When a Hf-for-Nb substitution (Hf_Nb) in zeta-niobium(V) oxide (best-case growth conditions for incorporation, μ_Hf = -9.21 eV and μ_Nb = -7.36 eV with the elemental standard states as zero) is calculated with r2SCAN with HSE06 band edges (remark: not checked against measurements), the E_form at the VBM (q = -1) is 3.03 eV and the defect formation energy with EF halfway between the VBM and CBM is 1.00 eV. When a Si atom (bonded to 2 O at 1.61 to 1.63 Å and 2 Si at 2.40 to 2.45 Å; 1.7 Å from the defect's centre; 1.3 Å into the Si from the interface) at a regular Si-Si bond with added S (charge 0; 1.6 Å into the Si from the interface) in a stack of SiO2/Si(001) stack (structure 2) is calculated with PBEsol ΔSCF on HSE06 geometries (remark: atoms' shifts narrowly missed their lab check; one small model of the interface; the passivant doesn't stay bonded at the defect; the named bond stays whole, and another breaks; the frozen core made Si's shifts 12% too large in test molecules), the Si 2p core-level shift (CLS) referenced to the same atom in the defect-free cell is -0.01 eV, the Si 2p binding-energy shift excluding final-state screening, vs. the same atom with no defect is -0.01 eV and the final-state contribution to the Si 2p core-level shift relative to the same atom without the defect is 0.00 eV. When Si substituting for P at an intrinsic stacking fault (ISF) on (111) in gallium(III) phosphide (F-43m) (net charge -1 e) is calculated with r2SCAN (VASP), the net atomic charge of Si from Bader analysis, site nearest the fault plane is -0.1 e, the closest silicon–gallium contact at the position nearest the plane of the fault is 2.354 Å, the off-center displacement of Si at the site closest to the fault plane is 0.00 Å, the net atomic charge of Si from Bader analysis, far from the fault is -0.1 e, the shortest Si–Ga bond length far from the fault is 2.350 Å and the off-center displacement of Si far from the fault is 0.00 Å. When initially clean amorphous InGaZnO4 with 5.2 adsorbed H atoms per nm² (1.16 nm² slab cell) is calculated with r2SCAN+rVV10 (remark: a rebuilt layer, which a real surface needn't reach; from a provisional projection; one patch of a glass that a learned potential made), the mean ICOHP of the intact back bonds to Ga, Zn before the modification (surface O bonded to 1 H of the added atoms) is -5.56 eV and the mean ICOHP of the intact back bonds to Ga, Zn after the modification (surface O bonded to 1 H of the added atoms) is -4.95 eV. When the reaction C4H12NOSi* + H2 → C4H13NOSi + H* at a full inhibitor layer of bis(dimethylamino)dimethylsilane (bound by SiMe2(NMe2)2 + H* → SiC4H12N* + C2H7N; 1.8 per nm²) on amorphous Al2O3 with 7.2 OH per nm² (1.11 nm² cell, gas at 10 Pa) is calculated with transition-state theory on ωB97M-V//r2SCAN+rVV10 (remark: r2SCAN+rVV10 missed its lab check on layers' densities and losses; an unconfirmed saddle; one patch of a glass that a learned potential made; the slab has a lower form; with estimated vibrations), the log10 of the net rate per site in s⁻¹ at 150 °C, ignoring competing reactions is -19.8, the log10 of the net rate per site in s⁻¹ at 250 °C, ignoring competing reactions is -14.9, the log10 of the net rate per site in s⁻¹ at 350 °C, ignoring competing reactions is -11.9 and the log10 of the net rate per site in s⁻¹ at 450 °C, ignoring competing reactions is -9.8. When the gas-phase ion-pair formation e⁻ + HfF4 → HfF3⁺ + F⁻ + e⁻ is calculated with B2GP-PLYP-D3(BJ)//ωB97X-D3(BJ) (remark: not checked against measurements), the thermochemical threshold at 0 K is 11.62 eV. We ran transition-state theory on RPBE on an isolated Ru adatom at the B-type step (triangular microfacet) on Co(0001) (remark: the same calculation in r2SCAN+rVV10 missed its lab check on barriers; the prefactor is assumed, and may be tenfold off; only a scale, as the barrier is under 3 kT) and found that its per-path rate constant for interlayer exchange down the step at 25 °C is 2.4e+11 s⁻¹, its per-path rate constant for interlayer exchange down the step at 100 °C is 3.6e+11 s⁻¹, its per-path rate constant for interlayer exchange down the step at 250 °C is 5.9e+11 s⁻¹ and its per-path rate constant for interlayer exchange down the step at 400 °C is 7.7e+11 s⁻¹. We ran r2SCAN meta-GGA on an In atom (with a share of the trapped electrons; neighbours O at 2.11, 2.16 and 2.21 Å; nearest metal Ga at 2.68 Å; 3.5 Å from the defect) at interstitial H (charge -1; as a hydroxyl; nearest metals Ga at 2.4 Å, In at 2.6 Å, Ga at 2.6 Å, In at 3.0 Å and Zn at 3.1 Å) in amorphous In-Ga-Zn-O (In:Ga:Zn = 2:3:1) (remark: not checked against measurements; a learned potential made the glass; metals trap two of the electrons, and in HSE06 such forms are almost never as stable as charge +1; without the cell's charged background, about 0.2 eV higher per unit of positive charge; with the core hole its sign may differ) and found that its initial-state In 1s core-level shift (CLS) from the mean In binding energy in the defect-free film is 0.16 eV and its initial-state In 1s core-level shift (CLS) from the same atom's binding energy in the pristine structure is -0.26 eV. We ran DFT (PBEsol) on the monoclinic P21/c phase of HfO2 with 6.25% of its cations replaced by La, one adjacent cation plane after another along the c axis of the polar phase, and 1.56% of its O atoms removed for charge neutrality (unstrained Hf30La2O63 supercell) (remark: not checked against measurements) and found that its short lattice constant of the pseudocubic cell is 5.141 Å, its intermediate-length cell edge in the pseudocubic setting is 5.208 Å and its largest pseudocubic lattice parameter is 5.295 Å. When the reaction Mo(CO)6 → Mo(CO)5* + CO* at a full inhibitor layer of trimethylamine (bound by NMe3 → C3H8N* + ½ H2; 3.3 per nm²) on Mo(110) (clean surface) (10 Pa gas pressure, 1.54 nm² cell) is calculated with transition-state theory on rev-vdW-DF2//r2SCAN+rVV10 (remark: not checked against measurements; from a constrained structure, not a true saddle; the rate leaves out the wait in a deeper state, so may be far too fast; the top may be a constrained point on the way into the layer; with estimated vibrations), the log10 of the net rate per site in s⁻¹ at 150 °C, ignoring competing reactions is -1.0, the log10 of the net rate per site in s⁻¹ at 250 °C, ignoring competing reactions is -1.2 and the log10 of the net rate per site in s⁻¹ at 350 °C, ignoring competing reactions is -1.2. When one He atom in standard-density a-SiO2 network prepared by the bond-switch technique (in the ring of 8 Si and 8 O forming one cell's limiting constriction, whose centre lies 2.12 Å from the nearest atom of the undistorted network, shortest contact 2.34 Å for He···O) is calculated with transition-state theory on r2SCAN+rVV10 (remark: this method missed its lab check on average over such films; the glass is a bond-switching model; uncertain by an order of magnitude or more; this model of silica is too open, and so too permeable), the cell-specific log10 permeability (mol/(m s Pa), dilute gas, T = 25 °C) is -16.6, the cell-specific log10 permeability (mol/(m s Pa), dilute gas, T = 200 °C) is -15.2, the cell-specific log10 permeability (mol/(m s Pa), dilute gas, T = 400 °C) is -14.5 and the cell-specific log10 permeability (mol/(m s Pa), dilute gas, T = 900 °C) is -13.8. We ran rev-vdW-DF2 on the band of the skeletal bend at CH bonded to two C (mixed with the skeletal bend at C bonded to two C and N; the 3rd highest in wavenumber of 3 such; one mode per cell) at the reacting site after the step OH* + aniline → NHPh* + H2O on (-111) facet of monoclinic HfO2 hydroxylated to 2.3 terminal and 2.3 bridging OH sites per nm² (1.3 nm² per periodic cell) (remark: not checked against measurements; the product may have lower forms) and found that its infrared intensity I⊥ (per cell, field perpendicular to the surface plane) is 0.5 km/mol.